{"compound": "alpha-tungsten disilicide", "system": "(001) slab, 3.9 Å thin film", "method": "PBEsol", "surface energy γ [J/m^2]": 2.69}
{"compound": "face-centered cubic iridium", "system": "(001) slab, 7.7 Å thin film", "method": "optB86b-vdW", "remark": "doubtful: it includes the strain energy of another functional's geometry", "surface energy γ [J/m^2]": 3.34}
{"compound": "CdO", "space_group": "F-43m", "system": "(110) surface, 9.1 Å film", "method": "PET-OMAD-S (machine-learned potential)", "surface energy γ [J/m^2]": 0.83, "experiment": "CdO (Fm-3m): mean surface energy 0.5 J/m² (rough surface enthalpy from heat of dissolution of powder, heat of solution calorimetry)"}
{"compound": "WGeSi", "space_group": "I4mm", "system": "(110) slab, 4.6 Å thin film", "method": "PET-MAD-S 1.6 (machine-learned potential)", "surface energy γ [J/m^2]": 1.91}